Q: What does PBEsol give for the (100) surface of R-Nb2O5 (C2/m) (12.9 Å film)?
A: The mean nearest-neighbour (NN) spacing is 1.845 Å, the separation of the film's two opposite outermost atomic planes is 10.93 Å and the separation of the closest pair of atoms is 1.760 Å.

Q: What does PBE give for the (11-20) surface of CdGeN2 (R3m, No. 160) (10.0 Å film)?
A: The mean nearest-neighbour (NN) spacing is 1.926 Å, the separation of the film's two opposite outermost atomic planes is 9.328 Å and the separation of the closest pair of atoms is 1.763 Å.

Task: estimate the PBEsol result for the (11-20) surface of ordered In0.5Ga0.5P0.5Sb0.5 (R3m, No. 160) (6.3 Å film).
Answer: mean nearest-neighbour (NN) spacing 2.502 Å, separation of the film's two opposite outermost atomic planes 5.168 Å and separation of the closest pair of atoms 2.370 Å

Q: What does r2SCAN give for the (11-20) surface of ordered Ga0.4Al0.6P0.2Sb0.8 (R3m, No. 160) (6.4 Å film)?
A: The mean nearest-neighbour (NN) spacing is 2.561 Å, the separation of the film's two opposite outermost atomic planes is 4.929 Å and the separation of the closest pair of atoms is 2.312 Å.

Q: What does PBE give for the (001) surface of MnFe6 (C2/m) (16.9 Å film) (remark: doubtful)?
A: The mean nearest-neighbour (NN) spacing is 2.452 Å, the separation of the film's two opposite outermost atomic planes is 16.21 Å and the separation of the closest pair of atoms is 2.430 Å.

Q: What does PBEsol give for the (001) surface of BiS2 (C2/m) (4.4 Å film)?
A: The mean nearest-neighbour (NN) spacing is 2.393 Å, the separation of the film's two opposite outermost atomic planes is 3.077 Å and the separation of the closest pair of atoms is 2.093 Å.

Q: What does r2SCAN give for a 2D form of In6Te3Se2S?
A: The mean nearest-neighbour (NN) spacing is 2.689 Å, the separation of the outermost nuclei along the surface normal is 5.712 Å, the length of lattice vector a is 4.168 Å, the lattice constant b is 21.55 Å, the average bond length from Se to its 3 closest atoms is 2.667 Å and the average bond length from S to its 3 closest atoms is 2.572 Å.

Q: What does PBE give for the (11-20) surface of AlIn2PAs2 (P3m1, No. 156) (6.3 Å film)?
A: The mean nearest-neighbour (NN) spacing is 2.516 Å, the separation of the film's two opposite outermost atomic planes is 4.902 Å and the separation of the closest pair of atoms is 2.450 Å.

Task: estimate the PBE result for the (010) surface of CrAs (Pnma) (7.2 Å film).
Answer: mean nearest-neighbour (NN) spacing 2.465 Å, separation of the film's two opposite outermost atomic planes 5.818 Å and separation of the closest pair of atoms 2.428 Å

Task: estimate the PBEsol result for the (001) surface of CrFeSi2 (P21, No. 4) (13.5 Å film).
Answer: mean nearest-neighbour (NN) spacing 2.280 Å, separation of the film's two opposite outermost atomic planes 12.65 Å and separation of the closest pair of atoms 2.200 Å

Task: estimate the PBE result for the (001) surface of Hg2As3I (C2/c, No. 15) (16.6 Å film).
Answer: mean nearest-neighbour (NN) spacing 2.615 Å, separation of the film's two opposite outermost atomic planes 15.87 Å and separation of the closest pair of atoms 2.439 Å

Task: estimate the PBEsol result for the (11-20) surface of AuPt (P-6m2, No. 187) (6.9 Å film).
Answer: mean nearest-neighbour (NN) spacing 2.652 Å, separation of the film's two opposite outermost atomic planes 5.615 Å and separation of the closest pair of atoms 2.556 Å